crystal, space group, theory, remark, formation energy per atom [eV atom⁻¹]
Nb2Mo3N5, #187, HSE06 hybrid DFT, doubtful: it includes the strain energy of another functional's geometry, -0.65
SrPt3Ga2, P6/mmm, rev-vdW-DF2, -, -0.83